Calculated properties

triclinic Zr2CrWTa4C8 (P-1), +3% biaxial strain in (001), no Poisson relaxation
functional: r2SCAN
density of states within about 0.4 eV of the Fermi energy: 0.323 states/eV per atom
spin polarization near EF: 0.56 %
largest on-site spin moment: 2.534 μB
strain energy: 42.51 meV per atom
average in-plane stress (tensile positive): 18.73 GPa

monoclinic MgWSe4 (P2/c)
functional: LDA
density of states within about 0.4 eV of the Fermi energy: 0.302 states/eV per atom

orthorhombic Mn15Co (Cmmm), lattice fixed to that of V15Co
functional: PBEsol
remark: doubtful
density of states within about 0.4 eV of the Fermi energy: 1.427 states/eV per atom
spin polarization near EF: 17.85 %
largest on-site spin moment: 2.704 μB

Nb2SSeTe2 (P3m1), P3m1 order with 0% unlike pairs
functional: optPBE-vdW
density of states within about 0.4 eV of the Fermi energy: 0.770 states/eV per atom

orthorhombic VNiSi (Pnma), -3% biaxial strain in (010), no Poisson relaxation
functional: PBEsol
density of states within about 0.4 eV of the Fermi energy: 0.776 states/eV per atom
strain energy: 33.20 meV per atom
average in-plane stress (tensile positive): -16.03 GPa

monoclinic MnPd10 (C2/m)
functional: WC
density of states within about 0.4 eV of the Fermi energy: 1.408 states/eV per atom
spin polarization near EF: 8.45 %
largest on-site spin moment: 3.814 μB

TiRh4Zn2Ge (P4/mmm), P4/mmm order with 100% unlike pairs
functional: vdW-DF-cx
density of states within about 0.4 eV of the Fermi energy: 0.349 states/eV per atom

Hf4Pt2In5 (P2/m)
functional: MS0
density of states within about 0.4 eV of the Fermi energy: 0.463 states/eV per atom

cubic NbMn2Ga (Fm-3m), magnetic moments reversed on every other (110) plane
functional: AM05
density of states within about 0.4 eV of the Fermi energy: 0.902 states/eV per atom
largest on-site spin moment: 1.241 μB

trigonal Pb3Ag2Zn2P4 (P-3m1)
functional: PBEsol
density of states within about 0.4 eV of the Fermi energy: 0.178 states/eV per atom

monoclinic Au8Ag3 (C2/m)
functional: AM05
density of states within about 0.4 eV of the Fermi energy: 0.263 states/eV per atom

B2NAs (P3m1), on the lattice of B2NP
functional: LDA
density of states within about 0.4 eV of the Fermi energy: 0.294 states/eV per atom

Ni3Ag5 (Cmmm), spins ferromagnetic
functional: WC
density of states within about 0.4 eV of the Fermi energy: 1.226 states/eV per atom
largest on-site spin moment: 0.270 μB

URh2Ge2 (I4/mmm)
functional: OFR2
density of states within about 0.4 eV of the Fermi energy: 0.878 states/eV per atom
largest on-site spin moment: 2.281 μB

tetragonal Ba5SrLa2Cd8 (I4/mmm), lattice fixed to that of Ba5SrLa2In8
functional: WC
density of states within about 0.4 eV of the Fermi energy: 0.838 states/eV per atom

ZrNb2MoS8 (P3m1)
functional: vdW-DF3-opt2
density of states within about 0.4 eV of the Fermi energy: 0.461 states/eV per atom